Simulation summary

Crystal; Space group; Method; Optical absorption per unit volume of a small spherical particle in water between 400 and 700 nm [μm²/μm³]; Optical absorption per unit volume of a small spherical particle in water between 700 and 1350 nm [μm²/μm³]
Ag₂AuBi; P4/mmm; r2SCAN; 20; 3.4
La₂Ir₄SbAs₃; P4̄m2; r2SCAN; 14; 5.8